Calculated properties

[DFT-PBEsol] PtNiSi2 (space group Pmn21), +1% strain along the [010] axis, no transverse cell relaxation: mean NN distance = 2.350 angstrom, shortest bond length from Pt to its first coordination sphere = 2.350 angstrom, distance from Pt to its farthest first-shell neighbor = 2.821 angstrom
[DFT-PBEsol] Ge2Bi2SeTe4 (space group Cm): heat of formation = -0.12 eV/atom
[SevenNet-0 (machine-learned potential)] In3AlO6 (space group R3) (remark: without LO-TO splitting): highest Γ-point phonon frequency = 597 1/cm
[DFT (LDA)] In8P2As3Sb3 (space group P3m1): mean atomic volume = 29.3 A^3/atom
[optB88-vdW] PtCoOSe (space group R3m), +2.25% strain along the [1-100] axis, no transverse cell relaxation (remark: doubtful): DOS near EF (about ±0.2 eV) = 0.444 states/eV per atom
[PBEsol+D3(BJ)] Cd2SSe (space group P-6m2), under biaxial strain of +2.4% in the (0001) plane (remark: without LO-TO splitting): highest Γ-point phonon frequency = 215 1/cm
[DFT-PBEsol] Nb2S5 (space group I4/mmm), at 4 GPa: mean atomic volume = 30.8 A^3/atom
[optB88-vdW] Y2PbSnO6 (space group R32): mean atomic volume = 15.6 A^3/atom
[PBE+U] Cs2MnO2 (space group Ibam): lattice parameter a = 7.919 angstrom, lattice parameter b = 11.25 angstrom, cell length c = 5.597 angstrom
[DFT (LDA)] WMoSSe3 (space group P3m1): directionally averaged hole effective mass (harmonic mean) = 0.926 mₑ
[DFT-PBE] chalcopyrite CdSiAs2 (space group I-42d), +3% biaxial strain in the (001) plane (remark: without LO-TO splitting): highest Γ-point phonon frequency = 361 1/cm
[PBEsol+D3(BJ)] Al2PAs (space group Cm): directionally averaged hole effective mass (harmonic mean) = 0.282 mₑ